DFT results

We ran a fit to the RPA's screening (on r2SCAN's bands) on monoclinic Cs4WS5 [P21/m] and found that its inverse screening length μ is 1.10 Å⁻¹.
When monoclinic BaRe2O7 [C2/c] is calculated with a fit to the RPA's screening (on r2SCAN's bands), the inverse screening length μ is 1.36 Å⁻¹.
When orthorhombic Rb3SeS2 [Pbam] is calculated with a fit to the RPA's screening (on r2SCAN's bands), the inverse screening length μ is 1.21 Å⁻¹.
When rhombohedral niobium dioxide fluoride [R-3m] is calculated with a fit to the RPA's screening (on r2SCAN's bands), the inverse screening length μ is 1.18 Å⁻¹.
When defect chalcopyrite cadmium selenogallate is calculated with a fit to the RPA's screening (on r2SCAN's bands), the inverse screening length μ is 1.20 Å⁻¹.
When tetragonal Berthollet's salt [P-4m2] is calculated with a fit to the RPA's screening (on r2SCAN's bands), the inverse screening length μ is 1.37 Å⁻¹.
We ran a fit to the RPA's screening (on r2SCAN's bands) on orthorhombic aluminum orthophosphate [P2221] and found that its inverse screening length μ is 1.33 Å⁻¹.
We ran a fit to the RPA's screening (on r2SCAN's bands) on hexagonal potassium monoxide [P63/mmc] and found that its inverse screening length μ is 1.33 Å⁻¹.
We ran a fit to the RPA's screening (on r2SCAN's bands) on orthorhombic ZnBe2Si3N6 [C222] and found that its inverse screening length μ is 1.48 Å⁻¹.
When orthorhombic niobyl phosphate [C2221] is calculated with a fit to the RPA's screening (on r2SCAN's bands), the inverse screening length μ is 1.41 Å⁻¹.
We ran a fit to the RPA's screening (on r2SCAN's bands) on MgS [P63/m] and found that its inverse screening length μ is 1.15 Å⁻¹.
We ran a fit to the RPA's screening (on r2SCAN's bands) on wurtzite zinc telluride and found that its inverse screening length μ is 1.18 Å⁻¹.
We ran a fit to the RPA's screening (on r2SCAN's bands) on hexagonal strontium carbonate [P63/m] and found that its inverse screening length μ is 1.32 Å⁻¹.
We ran a fit to the RPA's screening (on r2SCAN's bands) on tetragonal K2Ba(O2)2 [I4/mmm] and found that its inverse screening length μ is 1.09 Å⁻¹.
We ran a fit to the RPA's screening (on r2SCAN's bands) on ZnSiN2 [I-42d] and found that its inverse screening length μ is 1.47 Å⁻¹.
When ZnGa2GeP4 [I-4] is calculated with a fit to the RPA's screening (on r2SCAN's bands), the inverse screening length μ is 1.25 Å⁻¹.